Simulation summary

We ran MACE-MPA-0 (machine-learned potential) on Ag2ZnPbTe4 in I-42m (at 1 GPa) and found that its min. optical phonon freq. at Γ (imag. as negative) is 26.28 1/cm.
When MgZrZn in P4/nmm (+1.2% biaxial strain in the (001) plane) is calculated with GGA-PBEsol, the min. optical phonon freq. at Γ (imag. as negative) is 71.79 1/cm.
When K3AuO2 in Ibam is calculated with GGA-PBEsol, the min. optical phonon freq. at Γ (imag. as negative) is 47.05 1/cm, the ε_∞ (isotropic average) is 3.712 and the n_avg (long-wavelength limit, mean over directions) is 1.927.
We ran r²SCAN on Sc2CH2 in P-3m1 (+0.5% biaxial strain in the (0001) plane) and found that its min. optical phonon freq. at Γ (imag. as negative) is 213.0 1/cm.
When CdSbBr in P21/m (on the lattice of CdSbI) is calculated with r²SCAN+D3(BJ), the min. optical phonon freq. at Γ (imag. as negative) is 17.08 1/cm.
We ran GGA-PBEsol on BaZrO3 in I4/mcm (+1.5% shear strain between [110] and [001]) and found that its min. optical phonon freq. at Γ (imag. as negative) is 29.12 1/cm, its ε_∞ (isotropic average) is 4.944 and its n_avg (long-wavelength limit, mean over directions) is 2.224. When unstrained BaZrO3 (Pm-3m) is measured, the electronic permittivity is 4.
When kesterite copper zinc tin selenide (+3% shear strain between [110] and [001]) is calculated with r²SCAN, the min. optical phonon freq. at Γ (imag. as negative) is 60.86 1/cm.
We ran EAM (force field) on FePt2Ni in P4/mmm (+0.5% biaxial strain in the (001) plane) and found that its min. optical phonon freq. at Γ (imag. as negative) is 101.7 1/cm.
When LaTi2Ir3 in P4/mmm is calculated with r²SCAN, the min. optical phonon freq. at Γ (imag. as negative) is 70.85 1/cm.
When InAl3P2Bi2 in Cmm2 is calculated with PET-MAD-S 1.6 (machine-learned potential), the min. optical phonon freq. at Γ (imag. as negative) is 45.95 1/cm, the average lattice thermal conductivity at 300 K is 10.57 W m⁻¹ K⁻¹ and the mean κ_lat of the monoisotopic crystal at T = 300 K is 10.57 W m⁻¹ K⁻¹.
We ran r²SCAN on FrK2F3 in P-3m1 and found that its min. optical phonon freq. at Γ (imag. as negative) is 52.84 1/cm, its ε_∞ (isotropic average) is 2.178, its n_avg (long-wavelength limit, mean over directions) is 1.476 and its optical birefringence (extraordinary minus ordinary) is -0.031.
We ran r²SCAN+D4 on Ca2SF2 in P-3m1 and found that its min. optical phonon freq. at Γ (imag. as negative) is 159.7 1/cm, its ε_∞ (isotropic average) is 3.181, its n_avg (long-wavelength limit, mean over directions) is 1.784 and its optical birefringence (extraordinary minus ordinary) is -0.081.